crystal; system; functional; remark; transition level above valence band of 4H-SiC (-1/-2) [eV]
substitutional Si at the C site near the interface between SiO2 and the polar faces of 4H-SiC; depth 0.4 Å in 4H-SiC from interface 2, C-face (000-1) 4H-SiC/SiO2, 4-fold Si-coordinated site; TASK; "one site in one model; a metastable level in HSE06; includes a wider rearrangement of the stack; not converged with the cell's size; the same calculation in HSE06 missed its lab check"; 2.55